Computed values

formula, system, theory, result
gaseous GeF2(NH2)⁺, "singlet, cation of: amidodifluorogermanium", ωB97X-D3(BJ), stockholder (Hirshfeld) charge on Ge 1.01 e; Hirshfeld (stockholder) charge of each F atom -0.11 e; total Hirshfeld charge of the coordinated NH2 group 0.20 e
gaseous Ge(OH)(OiPr)⁺, "doublet, cation of: hydroxo(isopropoxo)germanium", ωB97X-D3(BJ), stockholder (Hirshfeld) charge on Ge 0.79 e; total Hirshfeld charge on the hydroxido ligand 0.01 e; Hirshfeld partial charge of the isopropoxo ligand 0.20 e; Hirshfeld ρs(Ge) 0.51; unpaired spin population on the hydroxyl ligand from Hirshfeld analysis 0.17; isopropoxide Hirshfeld spin population 0.32
gaseous GeH⁻, "triplet, anion of: germylidyne radical", ωB97X-D3(BJ), stockholder (Hirshfeld) charge on Ge -0.80 e; stockholder (Hirshfeld) charge on H -0.20 e; Hirshfeld ρs(Ge) 1.93; Hirshfeld ρs(H) 0.07
gaseous Ge(OH)2, name: dihydroxogermanium, ωB97X-D3(BJ), stockholder (Hirshfeld) charge on Ge 0.38 e; lowest Hirshfeld charge on a single hydroxo ligand -0.20 e; maximum OH ligand charge (Hirshfeld) -0.18 e
gaseous GeCl3(OAc), name: (acetato)trichlorogermane, ωB97X-D3(BJ), stockholder (Hirshfeld) charge on Ge 0.49 e; lowest Cl Hirshfeld atomic charge -0.12 e; maximum Hirshfeld atomic charge q_max(Cl) -0.10 e; Hirshfeld charge on the acetato ligand -0.18 e
gaseous GeMe3(OPh), name: trimethyl(phenoxy)germane, ωB97X-D3(BJ), stockholder (Hirshfeld) charge on Ge 0.48 e; Hirshfeld fragment charge per coordinated methyl group -0.07 e; Hirshfeld charge on the phenoxo ligand -0.26 e
gaseous GeMe3I⁺, "doublet, cation of: iodotrimethylgermane", ωB97X-D3(BJ), stockholder (Hirshfeld) charge on Ge 0.47 e; Hirshfeld fragment charge per coordinated methyl group 0.03 e; stockholder (Hirshfeld) charge on I 0.43 e; Hirshfeld ρs(Ge) 0.01; Hirshfeld spin population on each methyl ligand 0; Hirshfeld ρs(I) 0.95
gaseous GeMe3⁺, "singlet, cation of: trimethylgermanium", ωB97X-D3(BJ), stockholder (Hirshfeld) charge on Ge 0.72 e; Hirshfeld fragment charge per coordinated methyl group 0.09 e